Simulation summary

With PET-OMat-S+D3(BJ) (machine-learned potential), we obtain for ZnPbP2 (space group I-42d) (+3% biaxial strain in the (001) plane) (remark: without LO-TO splitting) a top zone-centre optical mode of 327 cm^-1.
Calculations on GaB2P3 (space group No. 156) with DFT (r2SCAN) (remark: without LO-TO splitting) yield a top zone-centre optical mode of 767 cm^-1.
With rev-vdW-DF2, we obtain for IST (In3SbTe2) (space group No. 71) (at 2 GPa) (remark: without LO-TO splitting) a top zone-centre optical mode of 132 cm^-1.
Calculations on Nb3TiMo4 (space group P4/mmm) with DFT (r2SCAN) (remark: without LO-TO splitting) yield a top zone-centre optical mode of 277 cm^-1.
Calculations on CuFr2Br5 (space group No. 123) with DFT (r2SCAN) (remark: without LO-TO splitting) yield a top zone-centre optical mode of 233 cm^-1.
With MACE-MPA-0 (machine-learned potential), we obtain for GeSi10C (space group No. 156) (+0.75% biaxial strain in the (11-20) plane) (remark: without LO-TO splitting) a top zone-centre optical mode of 628 cm^-1.
Calculations on YAgMgCa (space group No. 216) (+3.6% uniaxial strain along [110]) with DFT (PBEsol) (remark: without LO-TO splitting) yield a top zone-centre optical mode of 233 cm^-1.
With DFT (PBEsol), we obtain for Al4As3Sb (space group Pmm2) (at 1.5 GPa) (remark: without LO-TO splitting) a top zone-centre optical mode of 378 cm^-1.